Computed values

At the GFN1-xTB (tight binding) level, orthorhombic GaAlPAs (Pmm2, orthorhombic) (-2.4% [010] uniaxial strain) shows a ΔE vs. the undeformed cell of 3.855 meV per atom and a uniaxial tensile stress (negative in compression) of -2.376 GPa.

According to GGA-PBEsol, Ag9In2Sb (P2/m) has a density of states within about 0.4 eV of the Fermi energy of 0.279 states/eV per atom.

According to PBE0@PBE, tetragonal LaTaO4 (P-4m2, tetragonal) has a theoretical lowest direct band-gap energy E_dir of 5.013 eV.

At the GGA-PBE level, a two-dimensional structure of MoSe2 shows a valence band maximum below the vacuum level of 5.31 eV.